formula & space group & case & functional & remark & result \\
\hline
monoclinic Pb4SSeTe2 & P2/m, monoclinic & +1.8% shear, axes [100] and [010] & DFT (LDA) & - & energy relative to the unstrained cell 1.010 meV/atom; shear stress 0.624 GPa \\
orthorhombic perovskite SnSrO$_{3}$ & Pnma, orthorhombic & uniaxially strained by +2% along [010], zero transverse strain & rigid-ion Morse (force field) & - & energy relative to the unstrained cell 3.977 meV/atom; uniaxial stress, positive in tension 4.655 GPa \\
Ge$_{7}$Si & P3m1, trigonal & +1% (0001) biaxial strain & Tersoff (force field) & - & energy relative to the unstrained cell 2.573 meV/atom; mean in-plane stress, positive in tension 1.819 GPa \\
MoW$_{3}$O$_{12}$ & Pmm2, orthorhombic & -4.5% (001) biaxial strain & DFT (PBEsol) & doubtful & energy relative to the unstrained cell 72.68 meV/atom \\
Sb2SeTe2 & - & sheet, -1.5% uniaxial strain along a shortest lattice vector & SevenNet-0 (machine-learned potential) & - & energy relative to the unstrained cell 0.722 meV/atom; uniaxial stress, positive in tension -0.478 N/m \\
TiZrPb$_{2}$O$_{6}$ & P4mm, tetragonal & -1% [001] uniaxial strain & DFT (PBE) & - & energy relative to the unstrained cell 0.186 meV/atom; uniaxial stress, positive in tension -0.301 GPa \\
SiGe & Pmna, orthorhombic & -1% (001) biaxial strain & DFT (r2SCAN) & - & energy relative to the unstrained cell 2.354 meV/atom; mean in-plane stress, positive in tension -1.687 GPa \\
defect chalcopyrite Ga$_{2}$CdTe$_{4}$ & - & -0.75% [001] uniaxial strain & SevenNet-0 (machine-learned potential) & - & energy relative to the unstrained cell 0.122 meV/atom; uniaxial stress, positive in tension -0.154 GPa \\
SnCuO2 & - & sheet, +4.5% uniaxial strain in its plane, at right angles to a shortest lattice vector & DFT (PBE) & - & energy relative to the unstrained cell 8.122 meV/atom; uniaxial stress, positive in tension 1.846 N/m \\
cubic perovskite NbKO$_{3}$ & - & -1.5% (110) biaxial strain & DFT (PBE) & - & energy relative to the unstrained cell 7.341 meV/atom; mean in-plane stress, positive in tension -5.707 GPa \\
W$_{4}$SeTe$_{7}$ & Pm, monoclinic & -3% (001) biaxial strain & DFT (LDA) & - & energy relative to the unstrained cell 25.55 meV/atom; mean in-plane stress, positive in tension -6.195 GPa \\
Ni$_{2}$CoFe & Cm, monoclinic & +2% (001) biaxial strain & MACE-MPA-0 (machine-learned potential) & - & energy relative to the unstrained cell 7.636 meV/atom; mean in-plane stress, positive in tension 5.220 GPa \\
NiPdPtFe$_{9}$ & Amm2, orthorhombic & -4.5% (100) biaxial strain & DFT (PBEsol) & doubtful & energy relative to the unstrained cell 22.63 meV/atom \\
NbZr$_{2}$AlO$_{8}$ & I$\bar{4}$, tetragonal & -2% [001] uniaxial strain & DFT (PBEsol) & - & energy relative to the unstrained cell 4.279 meV/atom; uniaxial stress, positive in tension -6.272 GPa \\
Pb$_{2}$SeTe & P4mm, tetragonal & +1% [001] uniaxial strain & MACE-MPA-0 (machine-learned potential) & - & energy relative to the unstrained cell 0.573 meV/atom; uniaxial stress, positive in tension 0.538 GPa \\
K2ClBr & R-3m & +0.75% biaxial strain in the (0001) plane & DFT (PBEsol) & - & energy relative to the unstrained cell 0.032 meV/atom; mean in-plane stress, positive in tension 0.175 GPa \\
AlScGaInO$_{6}$ & Cm, monoclinic & uniaxially strained by +3% along [010], zero transverse strain & DFT (PBEsol) & - & energy relative to the unstrained cell 8.197 meV/atom; uniaxial stress, positive in tension 8.166 GPa \\
antiperovskite SnCa$_{3}$O & - & +0.75% [001] uniaxial strain & DFT (PBE) & - & energy relative to the unstrained cell 0.268 meV/atom; uniaxial stress, positive in tension 0.633 GPa \\
Si6GeSn5 & P3m1 & -3% biaxial strain in the (0001) plane & GFN1-xTB (tight binding) & - & energy relative to the unstrained cell 15.91 meV/atom; mean in-plane stress, positive in tension -3.188 GPa \\
PtK$_{2}$C$_{2}$ & P$\bar{3}$m1, trigonal & -1% (0001) biaxial strain & PET-OMat-S+D3(BJ) (machine-learned potential) & - & energy relative to the unstrained cell 0.966 meV/atom; mean in-plane stress, positive in tension -0.678 GPa \\
MoWTe$_{4}$ & - & 2D sheet, both in-plane lattice constants changed by +0.5% & DFT (PBEsol) & - & energy relative to the unstrained cell 0.445 meV/atom; mean in-plane stress, positive in tension 0.555 N/m \\
CoFe$_{3}$B$_{4}$ & Pm, monoclinic & +2% [001] uniaxial strain & PET-OMat-S (machine-learned potential) & - & energy relative to the unstrained cell 2.425 meV/atom; uniaxial stress, positive in tension 4.873 GPa \\
Sn$_{4}$Cu$_{9}$Ag$_{3}$ & Pm, monoclinic & uniaxially strained by +4.5% along [001], zero transverse strain & SevenNet-l3i5 (machine-learned potential) & - & energy relative to the unstrained cell 9.879 meV/atom; uniaxial stress, positive in tension 4.152 GPa \\
Ca3PSb & Pmm2 & -2.25% biaxial strain in the (010) plane & DFT (PBEsol) & - & energy relative to the unstrained cell 5.693 meV/atom; mean in-plane stress, positive in tension -1.180 GPa \\
SnMg$_{4}$SiO$_{8}$ & F$\bar{4}$3m, cubic & +1.5% (001) biaxial strain & DFT (PBE) & - & energy relative to the unstrained cell 3.063 meV/atom; mean in-plane stress, positive in tension 3.211 GPa \\
AuBr & - & 2D sheet, both in-plane lattice constants changed by -1% & DFT (PBE) & - & energy relative to the unstrained cell 0.510 meV/atom; mean in-plane stress, positive in tension -0.152 N/m \\
Sn$_{3}$HfS$_{2}$Se$_{6}$ & P3m1, trigonal & +1.6% biaxial strain parallel to (0001), zero out-of-plane strain & PBE+D3(BJ) & - & energy relative to the unstrained cell 5.380 meV/atom; mean in-plane stress, positive in tension 2.137 GPa \\
PtHg2 & P4/mmm & +1.5% uniaxial strain along [110] & PET-MAD-S 1.6 (machine-learned potential) & - & energy relative to the unstrained cell 0.538 meV/atom; uniaxial stress, positive in tension 0.537 GPa \\
Ba2PbSnO6 & P4/mmm & -2.25% biaxial strain in the (001) plane & DFT (PBEsol) & doubtful & energy relative to the unstrained cell 14.88 meV/atom \\
Al$_{3}$Ti$_{3}$C$_{5}$ & P6$_{3}$/mmc, hexagonal & +1% (0001) biaxial strain & PET-OMat-S (machine-learned potential) & - & energy relative to the unstrained cell 3.120 meV/atom; mean in-plane stress, positive in tension 4.604 GPa \\
BiGaFe$_{3}$Y & P$\bar{6}$m2, hexagonal & +1.5% [1$\bar{1}$00] uniaxial strain & SevenNet-0 (machine-learned potential) & - & energy relative to the unstrained cell 1.132 meV/atom; uniaxial stress, positive in tension 1.317 GPa \\
SnZnLi$_{3}$ & R3m, rhombohedral & +1.2% [0001] uniaxial strain & PET-MAD-S 1.6 (machine-learned potential) & - & energy relative to the unstrained cell 0.656 meV/atom; uniaxial stress, positive in tension 1.016 GPa \\